Computed values

Crystal	Symmetry	System	Theory	Relative coherence contribution to the lattice thermal conductivity at room temperature (BTE, r2SCAN, one element's mass changed) [%]	Relative weight of four-phonon processes in the scattering of heat-conducting phonons at room temperature after changing the mass of one atomic species (r2SCAN Boltzmann transport) [%]	Mean free path Λ_50 at which the normalized cumulative κ_lat reaches 0.5 (r²SCAN BTE, one element's mass modified, T = 300 K) [nm]	Lattice thermal conductivity along the a axis at room temperature from the Boltzmann transport equation in r2SCAN with the atomic mass of one element changed [W/(m K)]	r2SCAN lattice thermal conductivity κ_lat in the b direction at room temperature from the Boltzmann transport equation with one element's mass altered [W/(m K)]	c-axis lattice thermal conductivity at room temperature from the Boltzmann transport equation in r2SCAN with the atomic mass of one element altered [W/(m K)]
Nd2GeO5	P21/c	temperature: 300, mass of: Ge, mass: 28.1	Boltzmann equation in r2SCAN, with Ge's mass set to 28.1	32.63	19.9	6.0	1.40	1.66	1.58
trigonal SrScIO₆	P312, No. 149	temperature: 300, mass of: Sc, mass: 118.7	Boltzmann equation in r2SCAN, with Sc's mass set to 118.7	1.95	5.5	38.5	6.61	6.61	3.90
tetragonal CuGaSiSe₄	I4̄, No. 82	temperature: 300, mass of: Ga, mass: 206.0	Boltzmann equation in r2SCAN, with Ga's mass set to 206	0.94	8.6	140.7	5.56	5.56	7.23
trigonal Sr₄Ta₂O₉	P3̄c1, No. 165	temperature: 300, mass of: Sr, mass: 40.1	Boltzmann equation in r2SCAN, with Sr's mass set to 40.1	25.15	7.3	9.0	2.18	2.18	2.57
tetragonal BeCdGe₂As₄	I4̄, No. 82	temperature: 300, mass of: Cd, mass: 200.6	Boltzmann equation in r2SCAN, with Cd's mass set to 200.6	0.40	9.2	276.1	11.54	11.54	8.42
Ca2Ge3O8	C2/m	temperature: 300, mass of: Ge, mass: 47.9	Boltzmann equation in r2SCAN, with Ge's mass set to 47.9	6.88	6.5	37.5	7.75	6.27	10.42
orthorhombic Hg₂BeTe₃	Cmc2₁, No. 36	temperature: 300, mass of: Hg, mass: 112.4	Boltzmann equation in r2SCAN, with Hg's mass set to 112.4	9.89	30.4	65.5	0.93	1.06	1.17
tetragonal KAlTe₂	I4/mcm, No. 140	temperature: 300, mass of: K, mass: 85.5	Boltzmann equation in r2SCAN+rVV10, with K's mass set to 85.5	3.71	22.2	10.1	1.08	1.08	3.75